Formula  Symmetry  Theory  Result
ScNiSn  Pnma  DFT-r2SCAN  net magnetic moment μ 0.00 μ_B/atom
Ba$_{3}$SiO$_{2}$  Pm  DFT-r2SCAN  density 5.09 g/cm3; energy relative to competing phases 15 meV/atom; atomisation energy per atom 4.79 eV atom⁻¹